compound  case  functional  remark  result
HF on the bare copper (111) surface  adsorbed as the whole molecule, 1.14 per square nanometre  r²SCAN+rVV10  -  shortest nonbonded distance from adsorbate F to surface Cu 2.62 Å; largest change in F-H bond length on adsorption 0.013 Å
clean W(110)  trimethylaluminium adsorbed on a full inhibitor layer of aniline (bound by aniline → C6H6N* + ½ H2; 2.0 per nm²), less one molecule per cell,, slab cell with a surface area of 1.48 nm²  rev-vdW-DF2//r²SCAN+rVV10  not checked against measurements  molecular adsorption energy (negative if bound) -1.88 eV